At the SevenNet-0 (machine-learned potential) level, Sc₂In₂AlGa₃O₁₂ in R3 shows a K0 of 163 GPa.
At the PET-OMat-S (machine-learned potential) level, a Sc dopant on a W site (ScW) in WMoSe₄ in P3̄m1 (1/6 substitution) (remark: doubtful: it includes the strain energy of another functional's geometry) shows a substitutional energy of -0.91 eV.
According to GFN1-xTB (tight binding), a B dopant on a C site (BC) in Si₂GeC in P6₃mc (1/8 substitution) has a DOS within ~0.4 eV of EF of 0.106 states/eV per atom.
At the PBEsol+D3(BJ) level, a 2D sheet of In₂SeS in P3m1 (3 ML) (remark: doubtful) shows an electron affinity χ of 5.12 eV.